With RPBE, we obtain for a single iridium atom on the (110) face of aluminum (remark: the same calculation in r2SCAN+rVV10 missed its lab check on barriers; the adatom is metastable, as it's lower once it enters or rearranges the surface) an E_d (hopping, second easiest direction) of 1.737 eV and an energy barrier for the exchange mechanism with a surface atom of 0.435 eV.